MoPtNi2 (I-4m2) by r²SCAN => ab-plane ρ × λ 7.804 10⁻¹⁶ Ω m², ρλ figure of merit for c-axis transport 22.72 10⁻¹⁶ Ω m²
SiAs (I4mm), constrained to the GeAs lattice by r²SCAN => ab-plane ρ × λ 8.529 10⁻¹⁶ Ω m², ρλ figure of merit for c-axis transport 86.90 10⁻¹⁶ Ω m²
MgZr4Cu (P4/mmm) by GGA-PBEsol => ab-plane ρ × λ 15.74 10⁻¹⁶ Ω m², ρλ figure of merit for c-axis transport 43.68 10⁻¹⁶ Ω m², ν (Hill average) 0.304, longitudinal sound velocity v_l (polycrystalline) 4.666 km/s, S-wave velocity of the polycrystalline material 2.474 km/s, Debye temperature from elastic wave velocities 300.6 K
AuPd2In (P4/mmm) by r²SCAN => ab-plane ρ × λ 28.56 10⁻¹⁶ Ω m², ρλ figure of merit for c-axis transport 18.70 10⁻¹⁶ Ω m²
CaNiSiGe2 (I4mm) by GGA-PBEsol => ab-plane ρ × λ 12.83 10⁻¹⁶ Ω m², ρλ figure of merit for c-axis transport 17.75 10⁻¹⁶ Ω m², ν (Hill average) 0.303, longitudinal sound velocity v_l (polycrystalline) 5.348 km/s, S-wave velocity of the polycrystalline material 2.841 km/s, Debye temperature from elastic wave velocities 366.8 K
CuPd (P3m1), constrained to the RhPd lattice by GGA-PBEsol => ab-plane ρ × λ 6.623 10⁻¹⁶ Ω m², ρλ figure of merit for c-axis transport 14.41 10⁻¹⁶ Ω m²
NbAuAl (P-6m2) by r²SCAN => ab-plane ρ × λ 15.88 10⁻¹⁶ Ω m², ρλ figure of merit for c-axis transport 19.10 10⁻¹⁶ Ω m²
La3ZnIn2 (P4/mmm) by GGA-PBEsol => ab-plane ρ × λ 23.70 10⁻¹⁶ Ω m², ρλ figure of merit for c-axis transport 17.09 10⁻¹⁶ Ω m², ν (Hill average) 0.306, longitudinal sound velocity v_l (polycrystalline) 3.431 km/s, S-wave velocity of the polycrystalline material 1.812 km/s, Debye temperature from elastic wave velocities 198.7 K